DD-r2SCANH with spin-orbit coupling gives ThBiOF5 in P2_1/m a difference between the lowest direct and fundamental band gaps (E_dir − Eg) in DD-r2SCANH of 0.01 eV.

DD-r2SCANH with spin-orbit coupling gives BaBOF3 in P2_1 a difference between the lowest direct and fundamental band gaps (E_dir − Eg) in DD-r2SCANH of 0.04 eV.

DD-r2SCANH with spin-orbit coupling predicts that ordered AuBr0.25Cl0.75 in Pmm2 has a difference between the lowest direct and fundamental band gaps (E_dir − Eg) in DD-r2SCANH of 0.07 eV.

DD-r2SCANH with spin-orbit coupling predicts that Cs3ICl2 in P4/mmm has a difference between the lowest direct and fundamental band gaps (E_dir − Eg) in DD-r2SCANH of 0.00 eV.

DD-r2SCANH with spin-orbit coupling predicts that K3AsS4 in Pnma has a difference between the lowest direct and fundamental band gaps (E_dir − Eg) in DD-r2SCANH of 0.00 eV.

DD-r2SCANH with spin-orbit coupling predicts that RbTaF6 (rubidium hexafluorotantalate) in R-3 has a difference between the lowest direct and fundamental band gaps (E_dir − Eg) in DD-r2SCANH of 0.03 eV.

DD-r2SCANH with spin-orbit coupling gives BaBeSi2Te6 in P1 a difference between the lowest direct and fundamental band gaps (E_dir − Eg) in DD-r2SCANH of 0.32 eV.

DD-r2SCANH with spin-orbit coupling predicts that Rb(HF)F·H2O in P21 has a difference between the lowest direct and fundamental band gaps (E_dir − Eg) in DD-r2SCANH of 0.00 eV.

DD-r2SCANH predicts that KPO3 in P212121 has a difference between the lowest direct and fundamental band gaps (E_dir − Eg) in DD-r2SCANH of 0.03 eV.

DD-r2SCANH with spin-orbit coupling predicts that CdNa2Se2 in Pnma has a difference between the lowest direct and fundamental band gaps (E_dir − Eg) in DD-r2SCANH of 0.00 eV.

DD-r2SCANH with spin-orbit coupling gives AlCs3O3 in P2_1/c a difference between the lowest direct and fundamental band gaps (E_dir − Eg) in DD-r2SCANH of 0.00 eV.

DD-r2SCANH with spin-orbit coupling gives GaKCs2As2 in Ibam a difference between the lowest direct and fundamental band gaps (E_dir − Eg) in DD-r2SCANH of 0.08 eV.